DFT results

With PBE, we obtain for NaLaZrTiO6 in P2/m (remark: doubtful: the cell and its end members may not have kept one structure) a formation energy referenced to the Cmmm phases of NaLaTi2O6 and NaLaZr2O6 of 15.97 meV atom⁻¹.